Computed values

Within DFT-HSE06, a gold dopant on a cobalt site in CoSn2 in I4/mcm, no. 140 (1 out of 8) (remark: doubtful: it includes the strain energy of another functional's geometry) is found to have a substitution energy of -0.05 eV. Within r2SCAN+SOC, a calcium dopant on a barium site (next to 3 O) in Ba6IrO2 in C2/m, no. 12 (1 out of 18) (remark: doubtful: it includes the strain energy of another functional's geometry) is found to have a substitution energy of -0.01 eV.